1. 4H-Ge (P6_3/mmc, No. 194), -0.8% [11-20] uniaxial strain: QSGW (remark: doubtful) calculated smallest direct gap 0.868 eV